{"formula": "diamond cubic Si", "sg": "Fd-3m", "case": "interstitial Mo, charge 0", "xc": "r2SCAN", "remark": "such values missed their lab check; one k-point can split like atoms by about 0.3 eV; the frozen core may make Si's shifts 10 to 20% too large", "initial-state Si 2p binding-energy shift from the perfect crystal (mean over 4 atoms 2.4 Å from the defect's centre) [eV]": 0.39, "initial-state Si 2p binding-energy shift from the perfect crystal (mean over 3 atoms 2.7 Å from the defect's centre) [eV]": 0.06, "initial-state Si 2p binding-energy shift from the perfect crystal (mean over 3 atoms 2.8 Å from the defect's centre) [eV]": 0.06, "initial-state Si 2p binding-energy shift from the perfect crystal (mean over 5 atoms 4.5 Å from the defect's centre) [eV]": 0.02, "initial-state Si 2p binding-energy shift from the perfect crystal (mean over 4 atoms 4.8 Å from the defect's centre) [eV]": 0.08}
{"formula": "β-Si3N4", "sg": "P63/m", "case": "P on Si's site next to a vacancy of Si, charge -3", "xc": "r2SCAN", "remark": "such values missed their lab check", "initial-state Si 2p binding-energy shift from the perfect crystal (mean over 2 atoms 3.1 Å from the defect's centre) [eV]": -1.00, "initial-state N 1s binding-energy shift from the perfect crystal (mean over 2 atoms 3.1 Å from the defect's centre) [eV]": -3.87, "initial-state Si 2p binding-energy shift from the perfect crystal (mean over 2 atoms 3.4 Å from the defect's centre, the lower in value of 2 sorts there) [eV]": -2.29, "initial-state Si 2p binding-energy shift from the perfect crystal (one atom 3.4 Å from the defect's centre, the higher in value of 2 sorts there) [eV]": -0.97, "initial-state Si 2p binding-energy shift from the perfect crystal (mean over 2 atoms 4.5 Å from the defect's centre) [eV]": -2.25}
{"formula": "quartz (SiO₂)", "sg": "P3₂21", "case": "arsenic replacing oxygen, q = -1", "xc": "r2SCAN", "remark": "such values missed their lab check; the frozen core may make Si's shifts 10 to 20% too large", "initial-state Si 2p binding-energy shift from the perfect crystal (one atom 2.2 Å from the defect's centre, the lower in value of 2 sorts there) [eV]": -1.71, "initial-state Si 2p binding-energy shift from the perfect crystal (one atom 2.2 Å from the defect's centre, the higher in value of 2 sorts there) [eV]": -1.59, "initial-state Si 2p binding-energy shift from the perfect crystal (one atom 3.0 Å from the defect's centre) [eV]": -0.69, "initial-state Si 2p binding-energy shift from the perfect crystal (one atom 3.5 Å from the defect's centre) [eV]": -0.80}
{"formula": "4H-SiC", "sg": "P6₃mc", "case": "silicon self-interstitial, polytype 4H, defect charge -2, Si position with 4-fold C coordination at 1.88-1.89 Å", "xc": "r2SCAN", "remark": "such values missed their lab check; the frozen core may make Si's shifts 10 to 20% too large", "initial-state Si 2p binding-energy shift from the perfect crystal (one atom 1.0 Å from the defect's centre, the lower in value of 2 sorts there) [eV]": -2.75, "initial-state Si 2p binding-energy shift from the perfect crystal (one atom 1.0 Å from the defect's centre, the higher in value of 2 sorts there) [eV]": -2.64, "initial-state Si 2p binding-energy shift from the perfect crystal (mean over 2 atoms 2.7 Å from the defect's centre) [eV]": -0.69, "initial-state Si 2p binding-energy shift from the perfect crystal (mean over 2 atoms 3.1 Å from the defect's centre) [eV]": -0.79, "initial-state Si 2p binding-energy shift from the perfect crystal (one atom 3.2 Å from the defect's centre, the lower in value of 2 sorts there) [eV]": -0.88, "initial-state Si 2p binding-energy shift from the perfect crystal (mean over 2 atoms 3.2 Å from the defect's centre, the higher in value of 2 sorts there) [eV]": -0.65}